Calculated properties

Q: What does MACE-MPA-0 (machine-learned potential) give for Y2PtAl3 in R-3m?
A: The minimum optical phonon frequency ω_min at the Γ point (imaginary modes negative) is 84.97 cm-1.

Q: What does DFT-PBEsol give for K2MoO2S2 in C2/c, no. 15?
A: The minimum optical phonon frequency ω_min at the Γ point (imaginary modes negative) is 39.66 cm-1.